First-principles data

Q: What does r2SCAN+rVV10 give for a single Cl adatom on a free-standing 2H WSe2 monolayer with 2% in-plane biaxial compression?
A: The equilibrium charge state at midgap is -1 e.